First-principles data

NiSc2As2 (P6_3/mmc, no. 194) by r2SCAN -> ρ × λ (worst axis) 54.2 ×10⁻¹⁶ Ω m²
In4PdLa (Cmcm, no. 63) by r2SCAN -> ρ × λ (worst axis) 29.3 ×10⁻¹⁶ Ω m²
NbRu2Pt (P4/mmm) by r2SCAN -> ρ × λ (worst axis) 9.48 ×10⁻¹⁶ Ω m²
Co8TaZrHf2 (R3m, no. 160) by r2SCAN -> ρ × λ (worst axis) 25.0 ×10⁻¹⁶ Ω m², degree of spin polarization of the current 32 %
AlCo2U2 (P4/mbm, no. 127) by r2SCAN -> ρ × λ (worst axis) 25.1 ×10⁻¹⁶ Ω m², degree of spin polarization of the current -69 %
Sn4Pd2La3 (C2/m, no. 12) by r2SCAN -> ρ × λ (worst axis) 64.6 ×10⁻¹⁶ Ω m²
Ni8Si2P (C2/m) by r2SCAN -> ρ × λ (worst axis) 28.8 ×10⁻¹⁶ Ω m²
Sr2Pt4SnGe3 (P-4m2) by r2SCAN -> ρ × λ (worst axis) 47.9 ×10⁻¹⁶ Ω m²
In4ZnBa3 (Pmmn, no. 59) by r2SCAN -> ρ × λ (worst axis) 109 ×10⁻¹⁶ Ω m²
Ta3InSe6 (P6_3/mcm, no. 193) by r2SCAN+rVV10 -> ρ × λ (worst axis) 95.8 ×10⁻¹⁶ Ω m²
Bi4Pd15La (P4/mmm, no. 123) by r2SCAN -> ρ × λ (worst axis) 65.6 ×10⁻¹⁶ Ω m²
InCu5 (C2/m, no. 12) by r2SCAN -> ρ × λ (worst axis) 8.22 ×10⁻¹⁶ Ω m²
Ga3IrBa (Imma, no. 74) by r2SCAN -> ρ × λ (worst axis) 51.5 ×10⁻¹⁶ Ω m²
Ga6IrCoBa2 (R-3m, no. 166) by r2SCAN -> ρ × λ (worst axis) 73.9 ×10⁻¹⁶ Ω m²
Ba4SbOTe (Cmcm, no. 63) by r2SCAN+rVV10 -> ρ × λ (worst axis) 62.7 ×10⁻¹⁶ Ω m²
Zn2Ag3Sc (P6_3/mmc, no. 194) by r2SCAN -> ρ × λ (worst axis) 11.2 ×10⁻¹⁶ Ω m²